Calculated properties

## Ta2WVO8 (space group P3m1, No. 156)
rev-vdW-DF2 results
remark: doubtful
density of states within about 0.4 eV of the Fermi level: 0.426 states/eV per atom
spin polarisation near the Fermi level: -13.53 %

## TaNb2Co2Al7 (space group Cm), -1.5% uniaxial strain along [010]
rMS-RPBEl results
density of states within about 0.4 eV of the Fermi level: 0.628 states/eV per atom

## Mg4BC (space group P-3m1, No. 164), 0% unlike-species pairs, P-3m1 ordering
DFT-PBEsol results
density of states within about 0.4 eV of the Fermi level: 0.256 states/eV per atom
energy relative to the P3m1 order: 208.8 meV/atom

## WReS2Te2 (space group Cm, No. 8), under 6 GPa pressure
DFT (LDA) results
density of states within about 0.4 eV of the Fermi level: 0.210 states/eV per atom

## SrMg2Ir4Si4 (space group I-42m, No. 121), ε_[100] = -2%, uniaxial
DFT-PBEsol results
density of states within about 0.4 eV of the Fermi level: 0.384 states/eV per atom
energy relative to the unstrained cell: 3.916 meV/atom
uniaxial stress, positive in tension: -3.522 GPa

## V11Co (space group Immm, No. 71), ε_[001] = +1.2%, uniaxial
DFT (r2SCAN) results
density of states within about 0.4 eV of the Fermi level: 1.241 states/eV per atom
energy relative to the unstrained cell: 0.722 meV/atom
uniaxial stress, positive in tension: 1.024 GPa

## Ta2OsIr2NiZn2 (space group C222), C222 order
DFT-PBEsol results
density of states within about 0.4 eV of the Fermi level: 0.426 states/eV per atom

## Ru2PdNiSiGe3 (space group Cm, No. 8)
hybrid DFT (HSE06) results
density of states within about 0.4 eV of the Fermi level: 0.211 states/eV per atom

## Hf3Nb4N7 (space group R-3m, No. 166), under 6 GPa pressure
DFT-PBEsol results
density of states within about 0.4 eV of the Fermi level: 0.381 states/eV per atom

## In5Al2N3Sb4 (space group R3m)
MS1 results
remark: doubtful
density of states within about 0.4 eV of the Fermi level: 0.133 states/eV per atom

## In5BP6 (space group C2/m, No. 12)
DFT (r2SCAN) results
density of states within about 0.4 eV of the Fermi level: 0.296 states/eV per atom

## Ir8Li3MgGe4 (space group I4/mmm)
DFT (LDA) results
density of states within about 0.4 eV of the Fermi level: 0.241 states/eV per atom